According to PBEsol on HSE06 geometries, interstitial H (charge +1; 9.0 Å into the In0.5Ga0.5As from the interface; nearest its centre are H at 0.0 Å, As at 1.5 Å and In at 2.1 Å) in a stack of Al2O3 on arsenic-terminated (001) In0.5Ga0.5As (remark: atoms' shifts narrowly missed their lab check; one small model of the interface; the alloy is an ordered stand-in) has a defect-induced As 3d core-level binding-energy shift without final-state effects, for an individual atom 1.5 Å from the defect centre of 0.61 eV, a defect-induced In 3d core-level binding-energy shift without final-state effects, for an individual atom 2.1 Å from the defect centre of 0.63 eV, a defect-induced As 3d core-level binding-energy shift without final-state effects, for an individual atom 3.0 Å from the defect centre of 0.33 eV, a defect-induced Ga 2p core-level binding-energy shift without final-state effects, for an individual atom 3.0 Å from the defect centre of 0.23 eV, a defect-induced Ga 2p core-level binding-energy shift without final-state effects, for an individual atom 3.1 Å from the defect centre of 0.23 eV and a defect-induced In 3d core-level binding-energy shift without final-state effects, for an individual atom 3.6 Å from the defect centre of 0.29 eV.